Calculated properties

[LDA] AgIn2Te3I in Cm: calculated widest band gap in the vicinity of the Fermi level = 0.353 eV, calculated energy separation between the highest filled and lowest empty states = 0.353 eV
[PBEsol] alpha-B₃H₈K: calculated widest band gap in the vicinity of the Fermi level = 5.735 eV, calculated energy separation between the highest filled and lowest empty states = 5.735 eV